Calculated properties

MnFeO₃ [C2/m]
functional: r2SCAN
formation energy: -1.85 eV/atom

VIrAs [Pnma]
functional: r2SCAN
formation energy: -0.47 eV/atom